Formula & Case & Method & Remark & Result \\
\hline
zinc-blende ZnS(110) with one H$_{2}$S per top-layer Zn, one third dissociated to SH + H & surface S atom (bonded to 3 Zn; accepting an H bond from O; 2.0 Å below the adsorbate-free surface's top heavy atom) beside reacted atomic O (turned into OH (with H from the slab, on S)), surface concentration Γ = 0.82 nm⁻² & PBEsol ΔSCF on r2SCAN+rVV10 geometries & its lab check passed, but had no case like this; the surface is metastable, as it has a lower form; other products may be lower & core-level S 2p3/2 binding energy (from the vacuum level of the adsorbate-free surface, calibrated to one measured line) 166.22 eV; core-level S 2p3/2 binding-energy shift (relative to the substrate's own line) -0.26 eV \\
a-Al$_{2}$O$_{3}$/a-InGaZnO$_{4}$ stack & added S atom (bonded to 3 O at 1.48 to 1.54 Å and 1 In at 2.57 Å; 0.9 Å into the amorphous InGaZnO4 from the interface) at an O vacancy with added S (charge +6; 0.9 Å into the amorphous InGaZnO4 from the interface) in a stack & PBEsol ΔSCF on HSE06 geometries & atoms' shifts narrowly missed their lab check; one small model of the interface; includes a wider rearrangement of the stack; an unsure alignment; atoms move off their sites & core-level S 2p3/2 binding energy (from the valence band maximum of amorphous InGaZnO4, calibrated to one measured line) 167.40 eV \\